DFT results

CoCdOS [P4/nmm] by PBEsol -> bulk modulus 93 GPa
LuAcS3 [Cmcm], using the AcLuSe3 cell parameters by HISS -> lowest optical phonon at the zone centre (negative if imaginary) 45.85 cm⁻¹